1. 4H-silicon carbide (P6$_{3}$mc, #186), scandium–scandium defect pair ($\mathrm{Sc_{Si}}$–$\mathrm{Sc_{Si}}$), kk configuration on Si sites, total magnetic moment 1 μ_B for q = -1 and 0 μ_B for q = -2: DD-r2SCAN (remark: the pair isn't bound at some charges; such values missed their lab check) vertical luminescence energy for conduction-band electron capture, initial defect charge -1 2.02 eV, E$_{abs}$ for electron photoemission to the conduction band from q = -2 (vertical) 2.76 eV, E$_{em}$ for hole capture at q = -2 (vertical, if radiative) 0.75 eV, vertical optical ionization energy, hole to the valence band, initial charge state -1 1.49 eV
2. diamond cubic silicon (Fd-3m, #227), nitrogen–boron defect pair ($\mathrm{N_{Si}}$–$\mathrm{B_{Si}}$), spin magnetic moments of 0 and 1 μB in charge states 0 and -1, respectively: r2SCAN meta-GGA (remark: such energies were too low in their lab check) vertical luminescence energy for conduction-band electron capture, initial defect charge 0 0.06 eV, E$_{abs}$ for electron photoemission to the conduction band from q = -1 (vertical) 0.18 eV, E$_{em}$ for hole capture at q = -1 (vertical, if radiative) 0.60 eV, vertical optical ionization energy, hole to the valence band, initial charge state 0 0.71 eV